DFT results

[PET-OMAD-S+D3(BJ) (machine-learned potential)] In2SeS in P-6m2, No. 187: lowest optical phonon at the zone centre (negative if imaginary) = 22.78 cm⁻¹
[PBEsol] NaSrGeNbO6 in F-43m: lowest optical phonon at the zone centre (negative if imaginary) = -73.78 cm⁻¹, mean electronic relative permittivity = 4.791, long-wavelength refractive index (mean over directions) = 2.189, birefringence (extraordinary less ordinary index) = 0.000
[GFN1-xTB (tight binding)] GeC in P3m1, No. 156, at 5 GPa: lowest optical phonon at the zone centre (negative if imaginary) = 87.44 cm⁻¹
[SevenNet-0+D3(BJ) (machine-learned potential)] C4Br2F6Te in C2/c, No. 15: lowest optical phonon at the zone centre (negative if imaginary) = -34.60 cm⁻¹
[PET-OMat-S (machine-learned potential)] V4Re in I4/m, No. 87: lowest optical phonon at the zone centre (negative if imaginary) = 173.2 cm⁻¹
[PET-OMat-S (machine-learned potential)] SbNi8CuSn2 in P3m1: lowest optical phonon at the zone centre (negative if imaginary) = 45.85 cm⁻¹
[MACE-MPA-0 (machine-learned potential)] Cs4CrSnBr12 in R-3m, No. 166: lowest optical phonon at the zone centre (negative if imaginary) = 20.81 cm⁻¹
[rVV10] C14H12F12I2N2 in P-1: lowest optical phonon at the zone centre (negative if imaginary) = 29.61 cm⁻¹